Calculated properties

crystal; symmetry; system; functional; remark; result; observed
ferroselite (FeSe2); -; -; DFT-PBE; doubtful; calculated band-gap energy 0.33 eV; band gap = 0.9 eV
InAl3AsPSb2; Pmm2; tellurium-for-arsenic substitution, 1 in 4; PBE+D3; doubtful: it includes the strain energy of another functional's geometry; substitution energy 0.79 eV; -
indium sulfide In2S3; R-3; (11-20)-oriented surface, 6.5 Å film; DFT-r2SCAN; doubtful: it includes the strain energy of another functional's geometry; E_surf 0.35 J/m^2; -
ordered AlTe0.5Se0.5; -; arsenic-for-tellurium substitution (site 3 of 3) in a sheet, 16.7% As; HSE03; -; electron affinity χ 5.04 eV; -
sodium lanthanum oxide NaLaO2; -; thin film exposing the (110) face, about 8 Å thick, with Dy for the outermost La; DFT-r2SCAN; -; valence band maximum below the vacuum level 3.10 eV; -
vanadium sulfide VS2; P-3m1; freestanding sheet, 1 layer; DFT-PBE; -; D(E) averaged from about 0.2 eV below to about 0.2 eV above E_F 0.786 states/eV per atom; -
Pd16SbPI2; I-4; -; DFT (LDA); doubtful: it includes the strain energy of another functional's geometry; formation energy -0.10 eV/atom; -
Bi2SeS2; Pm; freestanding sheet, 1 layer; PBEsol+D3(BJ); -; calculated lowest direct bandgap 1.381 eV; -
Pt2Mo-type VNi2; -; (1 0 0)-oriented surface, 5.0 Å film; DFT (LDA); -; WF 4.61 eV; -
InGaP2; Pmn21; (110) surface, 10.7 Å film; DFT-PBE; doubtful: it includes the strain energy of another functional's geometry; E_surf 0.81 J/m^2; -
HfZr3O8; I-42m; neutral Zr vacancy (site 1 of 2), 24-atom cell; WC; -; "total spin magnetic moment of the cell 4 Bohr magnetons; maximum atom-resolved spin moment 0.607 Bohr magnetons"; -
calcium magnesium antimonide CaMg2Sb2; P-3m1; (0001)-oriented surface, 7.5 Å film; PBE+D3(BJ); doubtful: it includes the strain energy of another functional's geometry; E_surf 0.75 J/m^2; -
titanium nickel germanide TiNiGe2; Pmn21; -; DFT-PBEsol; -; "a 3.868 Å; lattice parameter b 5.769 Å; cell parameter along the c axis 5.130 Å; density 7.306 g cm⁻³; average nearest-neighbor distance 2.440 Å; shortest interatomic distance 2.401 Å"; -
InGaAl6B4As12; P1; -; DFT-PBEsol; doubtful: it includes the strain energy of another functional's geometry; formation energy -0.09 eV/atom; -
W2Mo; Fmmm; (001) surface, 6.7 Å film; DFT-PBE; -; WF 4.88 eV; -
L12 TaCo3; Pm-3m; (1 1 1)-oriented surface, 6.3 Å film; DFT-PBE; -; WF 4.93 eV; -
potassium silver bromide KAgBr2; P-3m1; (10-10)-oriented surface, 3.7 Å film; HSE06@PBE; -; calculated lowest direct bandgap 3.712 eV; -
MgH4ZnO4; P2/m; -; DFT (LDA); -; calculated band-gap energy 3.39 eV; -
ordered AlP0.5As0.5; P3m1; neutral phosphorus-on-aluminum antisite defect (site 3 of 6), 48-atom cell; DFT-r2SCAN; -; "calculated largest energy gap near the Fermi level 0.297 eV; calculated energy separation between the highest filled and lowest empty states 0.297 eV"; -
Sc2Se2Te; R3m; neutral vacant selenium site (3-fold site), under -1% of biaxial strain in the (0001) plane, 35-atom cell; revPBE; doubtful: the moment doesn't fit the electron count, so bands are partly filled on this k-mesh; "total spin magnetic moment of the cell 0.750 Bohr magnetons; maximum atom-resolved spin moment 0.215 Bohr magnetons"; -
ordered ZnS0.75Se0.25; Amm2; chlorine-for-selenium substitution, 1 in 4; DFT-PBE; -; "calculated largest energy gap near the Fermi level 1.636 eV; calculated energy separation between the highest filled and lowest empty states 0.000 eV"; -
CaCN2; R-3m; neutral Ca interstitial, 32-atom cell; DFT-PBEsol; -; "calculated largest energy gap near the Fermi level 1.588 eV; calculated energy separation between the highest filled and lowest empty states 0.548 eV"; -
potassium chromium sulfide KCrS2; R-3m; (11-20)-oriented surface, 5.4 Å film; DFT-r2SCAN; -; net magnetization 0.58 μ_B/atom; -
tetragonal SrTiO3; I4/mcm; -; DFT-r2SCAN; -; formation energy -3.50 eV/atom; SrTiO3 (Pm-3m): formation enthalpy = -1672.4 kJ/mol (298 K)